Calculated properties

Compound; Symmetry; Method; Result
trigonal BaPtRhO6; P312, trigonal; DFT (r2SCAN); net magnetic moment 0.00 μB per atom
hexagonal IrB3; P-6m2, hexagonal; DFT (r2SCAN); formation energy 0.00 eV per atom
monoclinic scandium sesquichloride (Sc2Cl3); C2/m, monoclinic; r2SCAN+rVV10; calculated least direct gap 0.91 eV
rhombohedral Tl3Y3NpSe8; R-3m, rhombohedral; hybrid DFT (HSE06); calculated least direct gap 1.48 eV